With TASK, we obtain for NbV2Ga2 (C2/m) a density of states N(E) averaged over approximately EF ± 0.4 eV of 0.538 states/eV per atom.
Calculations on a neutral Sc antisite on the Zr site in Sc2Zr2Ag (I4/mmm) (25-atom cell) with DFT-HSE06 yield a density of states N(E) averaged over approximately EF ± 0.4 eV of 1.003 states/eV per atom.